DFT results

crystal & space group & method & mass per unit volume [g/cm³] & energy relative to the most stable decomposition products [meV atom⁻¹] & cohesive energy [eV atom⁻¹] & total density of states (TDOS) at E_F [per eV per atom] & expt. \\
\hline
Cu9S5 & R-3m & r²SCAN & 5.90 & 70 & 3.73 & 0.33 & Cu9S5 (digenite): density = 5.706 g/cm³ (calculated from X-ray cell) \\